## wurtzite ZnTe, -2% strain applied along the [11-20] axis
GLLB-SC results
orientationally averaged effective hole mass (harmonic average): 0.264 m0
experiment: unstrained ZnTe (zincblende, F-43m): hole mass 0.65 m_e (300 K)

## orthorhombic Ba2CdS3 [Pnma]
rev-vdW-DF2 results
calculated lowest direct bandgap: 1.981 eV

## orthorhombic La2Pd2AlInGa4 [Pmm2]
HSE06 results
near-Fermi-level density of states (DOS, window half-width ≈ 0.2 eV): 0.355 states/eV per atom
modulus of rigidity (Hill average): 40.91 GPa
Hill-averaged Young's modulus: 105.8 GPa
ν_VRH: 0.294
longitudinal acoustic velocity (polycrystalline average): 4.396 km/s
polycrystalline shear wave velocity: 2.376 km/s

## triclinic AlSeF [P-1]
r2SCAN+D3(BJ) results
calculated E_gap: 3.77 eV